Calculated properties

ordered In0.4Ga0.6Sb (Imm2), (100)-oriented surface, thickness t = 6.7 Å by r2SCAN => E_vac − E_CBM 4.44 eV